Simulation summary

(2×1)-reconstructed silicon (100) surface with one bromine atom bonded to each dimer atom, recoil ejection of Br from the surface, kick along the outward normal to the Br atom, which has 1 Br-Si bond to the surface and is outermost, 1.18 nm² cell at 0 K | r2SCAN+rVV10 on r2SCAN geometries (remark: the same calculation in r2SCAN missed its lab check on differences between elements' cohesive energies) | energy to remove a neutral Br atom to infinity without relaxation 3.69 eV